DFT results

With r2SCAN+rVV10, we obtain for C12H6N18ORb2 (C2/c) a theoretical band gap of 3.82 eV.
Calculations on the thallium lead iridium oxide TlPbIrO4 (Imma, No. 74) with HSE yield a theoretical band gap of 0.00 eV.
Calculations on CaAl2Si6O16·5H2O (P21, No. 4) with r²SCAN yield a theoretical band gap of 5.91 eV.
Calculations on CsK5O (C2/c) with HSE yield a theoretical band gap of 0.00 eV.
Calculations on C9H10AgClN6O4 (P-1, No. 2) with HSE yield a theoretical band gap of 3.48 eV.
Calculations on intermetallic Sc2Pd4Zn3 (C2/m, No. 12) with r²SCAN yield a theoretical band gap of 0.00 eV.
With r2SCAN+rVV10, we obtain for the potassium calcium yttrium bromide KCaYBr6 (P-31c, No. 163) a theoretical band gap of 4.88 eV.
With HSE, we obtain for the lead selenide PbSe3 (P21/m, No. 11) a theoretical band gap of 0.48 eV.
Calculations on Ba2Pt3AgGa4 (P-4m2) with r²SCAN yield a theoretical band gap of 0.00 eV.
Calculations on SrPd2Si (Cmcm) with r²SCAN yield a theoretical band gap of 0.00 eV.
With HSE, we obtain for Rb2MoOCl5 (I4mm, No. 107) a theoretical band gap of 2.97 eV.
Calculations on AgCrF7 (Pnma) with HSE yield a theoretical band gap of 2.37 eV.